First-principles data

tetragonal CoFeN₂ (#122) was studied in r2SCAN meta-GGA, where its shear modulus equals 50 GPa and its Young's modulus equals 135 GPa. cubic Laves phase SmRu₂ was studied in DFT (PBE), where its shear modulus equals 20.4 GPa and its Young's modulus equals 59 GPa.